Relaxed structures from a DFT study of C on As's site next to a vacancy of As in AlAs (F-43m)

They can include metastable forms, forms that only their symmetry keeps from distorting, and reference structures, such as a clean host or a free molecule. Many lattices were held, and may come from another functional. Learned potentials proposed many of the starting structures, and made any amorphous part.

A supercell with the defect (108 Al, 106 As and 1 C atoms), relaxed in r2SCAN:
215
Lattice="0 0 17.0359 0 17.0361 0 -17.0361 0 0" pbc="T T T"
Al -14.244 2.795 0.009
Al -8.539 2.832 0.005
Al -17.034 5.686 0.011
Al -11.376 5.674 0.006
Al -5.671 5.7 0.005
Al -8.513 8.537 0.006
Al -2.782 8.567 0.015
Al -5.633 11.405 0.01
Al -8.525 14.195 0.011
Al -11.405 16.98 0.015
Al -2.751 14.396 0.101
Al -0.194 16.952 0.096
Al -16.771 11.592 0.281
Al -14.431 13.932 0.281
As -15.688 1.344 1.43
As -9.965 1.392 1.415
As -4.252 1.413 1.39
As -12.805 4.233 1.419
As -7.096 4.257 1.416
As -1.42 4.257 1.419
As -15.615 7.107 1.422
As -9.952 7.113 1.422
As -4.231 7.126 1.415
As -12.815 9.977 1.421
As -7.071 9.967 1.419
As -1.329 10.005 1.407
C -15.553 12.714 1.446
As -9.946 12.776 1.422
As -4.183 12.85 1.43
As -12.843 15.526 1.406
As -7.096 15.617 1.419
Al -14.365 11.526 2.595
Al -2.727 16.921 2.576
Al -11.367 2.827 2.837
Al -5.67 2.831 2.837
Al -0.001 2.83 2.838
Al -14.204 5.678 2.835
Al -8.523 5.684 2.836
Al -2.832 5.685 2.835
Al -17.031 8.536 2.849
Al -11.387 8.548 2.838
Al -5.666 8.528 2.837
Al -2.801 11.345 2.819
Al -8.517 11.365 2.835
Al -16.523 13.684 2.831
Al -11.375 14.191 2.849
Al -5.669 14.197 2.839
Al -14.184 16.997 2.819
Al -8.524 17.029 2.835
As -1.428 1.329 4.157
As -7.093 1.412 4.25
As -4.251 4.254 4.25
As -15.58 9.996 4.188
As -12.835 12.741 4.188
As -1.341 12.786 4.175
As -15.625 15.538 4.176
As -4.169 15.624 4.158
As -12.789 1.405 4.251
As -15.62 4.254 4.256
As -9.94 4.253 4.254
As -12.78 7.098 4.256
As -7.092 7.101 4.254
As -1.414 7.1 4.258
As -9.937 9.941 4.256
As -4.244 9.95 4.251
As -7.094 12.781 4.257
As -9.939 15.611 4.258
Al -2.831 2.788 5.625
Al -14.199 8.552 5.643
Al -11.391 11.359 5.643
Al -2.781 14.212 5.617
Al -5.627 17.028 5.625
Al -0.016 16.978 5.617
Al -14.203 2.828 5.671
Al -8.515 2.833 5.675
Al -11.36 5.676 5.677
Al -5.672 5.676 5.675
Al 0.002 5.678 5.677
Al -8.515 8.521 5.677
Al -2.832 8.521 5.673
Al -17.011 11.334 5.659
Al -5.667 11.364 5.671
Al -14.173 14.172 5.659
Al -8.517 14.195 5.677
Al -11.36 17.029 5.673
As -15.633 1.38 7.054
As -9.94 1.415 7.096
As -4.248 1.409 7.086
As -1.42 4.228 7.068
As -12.783 4.252 7.096
As -7.096 4.257 7.095
As -15.613 7.112 7.084
As -9.938 7.098 7.097
As -4.254 7.101 7.096
As -12.779 9.94 7.097
As -7.091 9.944 7.096
As -1.412 9.941 7.092
As -15.612 12.773 7.091
As -9.952 12.773 7.084
As -4.219 12.794 7.054
As -12.78 15.609 7.092
As -7.067 15.617 7.069
As -1.409 15.606 7.093
Al -17.034 2.818 8.5
Al -11.364 2.831 8.521
Al -5.673 2.834 8.508
Al -14.201 5.68 8.515
Al -8.517 5.678 8.518
Al -2.83 5.67 8.507
Al -17.029 8.521 8.521
Al -11.359 8.52 8.519
Al -5.67 8.525 8.521
Al -14.196 11.357 8.524
Al -8.519 11.362 8.515
Al -2.826 11.37 8.507
Al -17.025 14.186 8.519
Al -11.36 14.19 8.521
Al -5.657 14.195 8.5
Al -14.21 17.023 8.507
Al -8.509 17.028 8.507
Al -2.831 17.028 8.515
As -12.791 1.408 9.938
As -7.099 1.417 9.933
As -1.415 1.413 9.939
As -15.621 4.248 9.94
As -9.942 4.257 9.937
As -4.256 4.26 9.933
As -12.782 7.099 9.941
As -7.096 7.103 9.937
As -1.417 7.102 9.944
As -15.619 9.943 9.95
As -9.938 9.943 9.941
As -4.247 9.952 9.938
As -12.782 12.78 9.95
As -7.087 12.782 9.94
As -1.414 12.779 9.943
As -15.618 15.611 9.943
As -9.941 15.614 9.944
As -4.252 15.612 9.939
Al -14.209 2.816 11.378
Al -8.525 2.836 11.357
Al -2.835 2.842 11.354
Al -17.032 5.684 11.374
Al -11.363 5.675 11.362
Al -5.674 5.686 11.357
Al -14.199 8.52 11.372
Al -8.514 8.524 11.362
Al -2.825 8.547 11.379
Al -17.03 11.371 11.382
Al -11.359 11.36 11.372
Al -5.654 11.37 11.378
Al -14.21 14.191 11.382
Al -8.523 14.193 11.375
Al -2.828 14.199 11.372
Al -11.386 17.022 11.379
Al -5.681 17.032 11.354
Al -0.002 17.025 11.371
As -15.621 1.38 12.822
As -9.951 1.416 12.778
As -4.267 1.428 12.769
As -12.787 4.253 12.782
As -7.104 4.265 12.773
As -1.418 4.252 12.79
As -15.627 7.123 12.809
As -9.939 7.1 12.778
As -4.255 7.112 12.778
As -12.782 9.943 12.79
As -7.092 9.948 12.782
As -1.416 9.98 12.828
As -15.624 12.785 12.817
As -9.962 12.788 12.81
As -4.219 12.782 12.822
As -12.819 15.613 12.828
As -7.091 15.615 12.79
As -1.415 15.612 12.799
Al -2.852 0.013 14.185
Al -11.377 2.826 14.209
Al -5.687 2.848 14.193
Al 0.001 2.822 14.217
Al -14.204 5.678 14.205
Al -8.522 5.683 14.203
Al -2.832 5.695 14.198
Al -11.358 8.519 14.202
Al -5.665 8.538 14.209
Al -14.195 11.356 14.237
Al -8.517 11.365 14.205
Al -5.661 14.196 14.218
Al -8.534 17.029 14.198
Al -17.024 8.575 14.257
Al -2.781 11.422 14.312
Al -11.414 14.185 14.257
Al -0.006 14.203 14.26
Al -14.26 16.978 14.311
As -12.797 1.398 15.639
As -7.117 1.428 15.607
As -1.448 1.408 15.636
As -15.624 4.253 15.627
As -9.95 4.258 15.619
As -4.267 4.278 15.607
As -12.784 7.1 15.619
As -7.097 7.111 15.62
As -1.412 7.109 15.624
As -9.939 9.945 15.62
As -4.237 9.958 15.639
As -7.091 12.785 15.627
As -9.948 15.609 15.624
As -4.246 15.645 15.637
As -15.637 10.023 15.704
As -12.861 12.798 15.704
As -1.335 12.847 15.808
As -15.684 15.532 15.807
Al -5.701 0.018 17.023
Al -2.857 2.862 17.024
Al -14.199 8.539 17.031
Al -11.378 11.36 17.031
